According to DFT (r2SCAN), LiCeO2 (P4/mmm) (along: 0 0 1) has an ideal tensile strength along the c axis of 53.4 GPa and an elongation at peak tensile stress of 36 %.
According to DFT (r2SCAN), Nb11O13 (P4/mmm) (along: 0 0 1) has an ideal tensile strength along the c axis of 37.2 GPa and an elongation at peak tensile stress of 16 %.